First-principles data

CdGeIn<sub>2</sub>N<sub>4</sub> (#31) by DFT-HSE06 => calculated band gap 1.40 eV
Ga(100) on a hexagonal BN(0001) substrate, lattice match 2 by r²SCAN+rVV10 with HSE06 band edges (remark: this method failed a lab check: a barrier's change between two metals on one substrate) => electron barrier 2.80 eV, hole barrier 2.72 eV